D019 Mg0.75Cd0.25, neutral Vac_Cd defect, 24-atom cell, Cd-rich by PET-OMAD-S (machine-learned potential) -> formation energy 1.13 eV
galena (PbS) (Fm-3m), (001) surface, 11.9 Å film by r2SCAN -> IP 4.64 eV [measured: PbS (Fm-3m): ionisation energy = 5 eV (photoemission threshold)]
orthorhombic ordered Ga0.75Al0.25As0.75Sb0.25 (Amm2), Pb_Al defect, 1 in 4 by PET-MAD-S 1.6 (machine-learned potential) -> substitution energy E_sub 1.69 eV
β-LiPb (110) (Pm-3m), 7.6 Å film by PBEsol -> WF 3.97 eV
MgSnSSe (R3m), (11-20) surface, 7.8 Å film by vdW-DF2 -> electron affinity χ 3.34 eV
2H-ZnS, Cd_Zn defect, 1 in 18 by SCAN -> theoretical widest gap in the density of states around E_F 2.627 eV, theoretical HOMO-LUMO energy gap ΔE_HL 2.627 eV [measured: undoped ZnS (2H, P63mc): band gap = 3.89 eV]
orthorhombic In2AlSb2As (100) (Imm2), 4.4 Å film by PBEsol -> electron affinity χ 3.77 eV
trigonal Cd3Zn3S5Te (P3m1), Al_Zn defect (site 1 of 3), 1 in 9 by PBE -> lattice parameter a 4.129 Å, lattice constant c 20.22 Å, doped-site bond distance d_avg, averaged over the 4 nearest neighbours 2.348 Å, change in average atomic volume 1.104 %
tetragonal BaPbSr2Sn4O12 (P4/mmm) by LDA (remark: doubtful) -> harmonic average of the effective mass of holes over crystal directions 1.117 m_0
Cr3Si (Pm-3n), V substituting for Cr, 1 in 24 by PBEsol -> substitution energy E_sub -0.35 eV
Si2GeSn (P-6m2), Bi substituting for Sn, 1 in 8 by PBEsol -> substitution energy E_sub 0.91 eV
TiSi3C4 (R3m), neutral H interstitial, 32-atom cell, from the pure elements by PBEsol -> formation energy 0.57 eV
Ni3Al2Sb2 (Cm) by PET-OMat-S (machine-learned potential) -> heat of formation -0.33 eV atom⁻¹
Hf2SnSiO8 (I-4m2) by PBE -> CBM effective mass 0.58 m_0
monoclinic GeSi2O6 (C2), Al_Si defect, 1 in 8 by WC -> total spin moment m_s of the cell 1 μ_B, maximum local spin moment 0.224 μ_B
FePtSi2 (P21), (001) surface, 9.3 Å film by PBEsol (remark: doubtful) -> WF 4.96 eV